First-principles data

| Formula | System | Theory | Remark | Quadrupole coupling C_Q of ¹⁷O [MHz] | Field-gradient asymmetry η |
|---|---|---|---|---|---|
| low-density amorphous structure of InGaZnO4 at 5.53 grams per cubic centimetre | O atom (bonded to 2 In, 1 Ga and 1 Zn; 2.99 Å from the defect) at an O vacancy holding one H (charge -1; as H on metal; the missing O was bonded to 1 In, 1 Ga and 1 Zn; nearest metals Ga at 1.8 Å, Zn at 1.9 Å, In at 2.6 Å, Ga at 2.8 Å and Ga at 3.4 Å) | DFT (r2SCAN) | such values missed their lab check; a learned potential made the glass; metals trap two of the electrons, and in HSE06 such forms are almost never as stable as charge +1 | -2.10 | 0.28 |